Compound & Case & Method & Remark & Result \\
\hline
amorphous mixed oxide of indium, gallium and zinc in the atomic proportions 1:1:2 & O atom (bonded to 1 In and 3 Zn; 3.54 Å from the defect) at an O vacancy (charge +2; the missing O was bonded to 1 In, 1 Ga and 2 Zn; nearest metals Zn at 2.4 Å, In at 2.4 Å, Zn at 2.6 Å, Ga at 2.8 Å and Ga at 3.6 Å) & DFT (r2SCAN) & such values missed their lab check; a learned potential made the glass; includes a lasting rearrangement of the glass & quadrupole coupling C_Q of ¹⁷O 3.34 MHz; field-gradient asymmetry η 0.74 \\
amorphous In-Ga-Zn oxide (In:Ga:Zn = 2:2:1) & O atom (bonded to 1 In, 1 Ga and 1 Zn; 3.82 Å from the defect) at interstitial H (charge -1; as H on metal; nearest metals Ga at 1.6 Å, In at 2.5 Å, Zn at 3.3 Å, Zn at 3.3 Å and In at 3.3 Å) & LAK on r2SCAN geometries & such values missed their lab check; a learned potential made the glass; usually not the lowest form at this charge & quadrupole coupling C_Q of ¹⁷O 4.19 MHz \\
InGaZnO$_4$ (amorphous) & O atom (bonded to 1 In, 1 Ga and 2 Zn at 1.91 to 2.35 Å), undefected host, quenched structure no. 7 & LAK on r2SCAN geometries & such values missed their lab check; a learned potential made the glass & quadrupole coupling C_Q of ¹⁷O -1.21 MHz \\
amorphous In-Ga-Zn oxide (In:Ga:Zn = 3:1:1) & O atom (bonded to 1 In, 1 Ga and 1 Zn at 1.84 to 2.20 Å), defect-free, quenched sample 3 & r2SCAN with semicore states & such values missed their lab check; a learned potential made the glass & quadrupole coupling C_Q of ¹⁷O -3.15 MHz \\
amorphous In-Ga oxide (In:Ga = 3:1) & O atom (bonded to 3 In and 1 Ga; to 2 In and 1 Ga without the defect; 3.99 Å from the defect) at interstitial H (charge -1; as H on metal; nearest metals In at 1.8 Å, In at 1.9 Å, Ga at 2.8 Å, Ga at 3.2 Å and In at 3.5 Å) & LAK on r2SCAN geometries & such values missed their lab check; a learned potential made the glass; usually not the lowest form at this charge; the sign means little, as η is near 1 & quadrupole coupling C_Q of ¹⁷O 2.47 MHz \\
amorphous mixed oxide of indium, gallium and zinc in the atomic proportions 4:2:3 & O atom (bonded to 3 In and 1 Zn; 3.01 Å from the defect) at an O vacancy holding one H (charge -1; as H on metal; the missing O was bonded to 1 In, 1 Ga and 2 Zn; nearest metals In at 1.4 Å, In at 2.1 Å, In at 2.1 Å, Zn at 3.0 Å and Ga at 3.4 Å) & LAK on r2SCAN geometries & such values missed their lab check; a learned potential made the glass; metals trap two of the electrons, and in HSE06 such forms are almost never as stable as charge +1 & quadrupole coupling C_Q of ¹⁷O 1.84 MHz \\
Ga$_2$O$_3$ (amorphous) & O atom (bonded to 3 Ga; 2.87 Å from the defect) at an O vacancy holding one H (charge +1; as H on metal; the missing O was bonded to 3 Ga; nearest metals Ga at 1.8 Å, Ga at 1.9 Å, Ga at 2.4 Å, Ga at 3.3 Å and Ga at 3.6 Å) & DFT (r2SCAN) & such values missed their lab check; a learned potential made the glass & quadrupole coupling C_Q of ¹⁷O 5.20 MHz; field-gradient asymmetry η 0.55 \\
amorphous In-Ga-Zn oxide (In:Ga:Zn = 1:2:1) & O atom (bonded to 2 In, 1 Ga and 1 Zn; 2.55 Å from the defect) at an O vacancy holding one H (charge +1; as H on metal; the missing O was bonded to 3 In and 1 Ga; nearest metals In at 1.9 Å, In at 2.5 Å, In at 2.6 Å, Ga at 2.7 Å and Zn at 3.0 Å) & HSE06 on r2SCAN geometries & such values missed their lab check; a learned potential made the glass; includes a lasting rearrangement of the glass & quadrupole coupling C_Q of ¹⁷O -2.24 MHz \\
amorphous InZnO_x (In/Zn = 2/1) & O atom (bonded to 2 In and 2 Zn; 2.68 Å from the defect) at interstitial H (charge -1; as H on metal; nearest metals Zn at 1.7 Å, In at 1.8 Å, Zn at 3.0 Å, In at 3.2 Å and In at 3.3 Å) & DFT (r2SCAN) & such values missed their lab check; a learned potential made the glass; usually not the lowest form at this charge & quadrupole coupling C_Q of ¹⁷O 2.63 MHz; field-gradient asymmetry η 0.80 \\
amorphous In-Ga-Zn oxide (In:Ga:Zn = 1:1:4) & O atom (bonded to 1 In, 1 Ga and 2 Zn at 1.87 to 2.17 Å), defect-free, quenched sample 2 & r2SCAN with semicore states & such values missed their lab check; a learned potential made the glass & quadrupole coupling C_Q of ¹⁷O 2.24 MHz \\
amorphous InZnO_x (In/Zn = 5/1) & O atom (bonded to 3 In and 1 Zn; 3.56 Å from the defect) at interstitial H (charge +1; as a hydroxyl; nearest metals Zn at 2.2 Å, In at 2.5 Å, In at 2.5 Å, Zn at 2.7 Å and In at 2.8 Å) & LAK on r2SCAN geometries & such values missed their lab check; a learned potential made the glass; the sign means little, as η is near 1 & quadrupole coupling C_Q of ¹⁷O -1.41 MHz \\
amorphous InGaO_x (In/Ga = 2/1) & O atom (bonded to 2 In and 1 Ga; 3.59 Å from the defect) at interstitial H (charge -1; as H on metal; nearest metals In at 1.9 Å, Ga at 2.4 Å, In at 2.6 Å, Ga at 2.9 Å and In at 3.0 Å) & HSE06 on r2SCAN geometries & such values missed their lab check; a learned potential made the glass; usually not the lowest form at this charge & quadrupole coupling C_Q of ¹⁷O 6.12 MHz \\
amorphous mixed oxide of indium, gallium and zinc in the atomic proportions 2:1:2 & O atom (bonded to 2 In and 1 Ga; to 2 In, 1 Ga and 1 Zn without the defect; 3.73 Å from the defect) at interstitial H (charge -1; as H on metal; nearest metals Zn at 1.8 Å, In at 1.8 Å, Zn at 3.0 Å, Ga at 3.0 Å and In at 3.0 Å) & HSE06 on r2SCAN geometries & such values missed their lab check; a learned potential made the glass; usually not the lowest form at this charge; includes a lasting rearrangement of the glass & quadrupole coupling C_Q of ¹⁷O -4.19 MHz \\
amorphous InGaO_x (In/Ga = 1/5) & O atom (bonded to 3 Ga; 2.71 Å from the defect) at interstitial H (charge -1; as H on metal; nearest metals Ga at 1.6 Å, Ga at 2.6 Å, Ga at 3.1 Å, Ga at 3.2 Å and Ga at 3.3 Å) & HSE06 on r2SCAN geometries & such values missed their lab check; a learned potential made the glass; usually not the lowest form at this charge & quadrupole coupling C_Q of ¹⁷O 4.19 MHz \\
amorphous InZnO_x (In/Zn = 1/1) & O atom (bonded to 4 In; 3.89 Å from the defect) at interstitial H (charge +1; as a hydroxyl; nearest metals Zn at 2.4 Å, Zn at 2.6 Å, In at 2.6 Å, In at 2.8 Å and In at 3.0 Å) & DFT (r2SCAN) & such values missed their lab check; a learned potential made the glass & quadrupole coupling C_Q of ¹⁷O 3.22 MHz; field-gradient asymmetry η 0.14 \\
amorphous GaZnO_x (Ga/Zn = 1/2) & O atom (bonded to 1 Ga and 2 Zn; 3.91 Å from the defect) at an O vacancy holding two H (charge 0; as two H on metals; the missing O was bonded to 1 Ga and 3 Zn; nearest metals Zn at 1.6 Å, Ga at 1.9 Å, Zn at 1.9 Å, Zn at 3.0 Å and Zn at 3.2 Å) & HSE06 on r2SCAN geometries & such values missed their lab check; a learned potential made the glass & quadrupole coupling C_Q of ¹⁷O 4.55 MHz \\
amorphous mixed oxide of indium, gallium and zinc in the atomic proportions 5:1:6 & O atom (bonded to 4 In; 2.85 Å from the defect) at an O vacancy (charge +2; the missing O was bonded to 3 In; nearest metals In at 2.3 Å, In at 2.5 Å, In at 3.0 Å, In at 3.2 Å and In at 3.3 Å) & LAK on r2SCAN geometries & such values missed their lab check; a learned potential made the glass; includes a lasting rearrangement of the glass & quadrupole coupling C_Q of ¹⁷O 4.73 MHz \\
amorphous GaZnO_x (Ga/Zn = 5/1) & O atom (of a hydroxyl; neighbours Ga at 1.88 Å (which has 5 O), Zn at 2.20 Å (5 O); H at 0.964 Å; 0.96 Å from the defect) at interstitial H (charge -1; as a hydroxyl; nearest metals Ga at 2.6 Å, Zn at 2.7 Å, Ga at 3.1 Å, Ga at 3.2 Å and Ga at 3.3 Å) & HSE06 on r2SCAN geometries & such values missed their lab check; a learned potential made the glass; metals trap two of the electrons, and in HSE06 such forms are almost never as stable as charge +1; includes a lasting rearrangement of the glass & quadrupole coupling C_Q of ¹⁷O -7.07 MHz; field-gradient asymmetry η 0.35 \\
amorphous mixed oxide of indium, gallium and zinc in the atomic proportions 1:3:2 & O atom (bonded to 3 Ga at 1.86 to 1.93 Å), undefected host, quenched structure no. 4 & LAK on r2SCAN geometries & such values missed their lab check; a learned potential made the glass & quadrupole coupling C_Q of ¹⁷O 5.50 MHz \\
amorphous GaZnO_x (Ga/Zn = 2/1) & O atom (bonded to 3 Ga at 1.85 to 1.93 Å), undefected host, quenched structure no. 2 & HSE06 on r2SCAN geometries & such values missed their lab check; a learned potential made the glass & quadrupole coupling C_Q of ¹⁷O 6.49 MHz \\
amorphous mixed oxide of indium, gallium and zinc in the atomic proportions 2:1:1 & O atom (bonded to 3 In and 1 Zn at 2.08 to 2.45 Å), undefected host, quenched structure no. 6 & DFT (r2SCAN) & such values missed their lab check; a learned potential made the glass & quadrupole coupling C_Q of ¹⁷O 4.43 MHz; field-gradient asymmetry η 0.57 \\
amorphous mixed oxide of indium, gallium and zinc in the atomic proportions 3:1:2 & O atom (bonded to 3 In; to 4 In without the defect; 2.20 Å from the defect) at an O vacancy (charge 0; the missing O was bonded to 3 In and 1 Zn; nearest metals Zn at 1.6 Å, In at 1.9 Å, In at 2.5 Å, In at 2.9 Å and In at 3.1 Å) & LAK on r2SCAN geometries & such values missed their lab check; a learned potential made the glass; it may ionize in a larger cell & quadrupole coupling C_Q of ¹⁷O 4.20 MHz \\
amorphous mixed oxide of indium, gallium and zinc in the atomic proportions 10:1:1 & O atom (bonded to 4 In; 3.12 Å from the defect) at an O vacancy holding two H (charge +2; as one H on metal and a hydroxyl; the missing O was bonded to 4 In; nearest metals In at 2.1 Å, In at 2.2 Å, In at 2.3 Å, In at 2.3 Å and In at 3.4 Å) & DFT (r2SCAN) & such values missed their lab check; a learned potential made the glass & quadrupole coupling C_Q of ¹⁷O -1.86 MHz; field-gradient asymmetry η 0.28 \\
amorphous mixed oxide of indium, gallium and zinc in the atomic proportions 1:3:6 & O atom (bonded to 2 In and 1 Ga at 1.84 to 2.20 Å), undefected host, quenched structure no. 3 & DFT (r2SCAN) & such values missed their lab check; a learned potential made the glass & quadrupole coupling C_Q of ¹⁷O 5.41 MHz; field-gradient asymmetry η 0.51 \\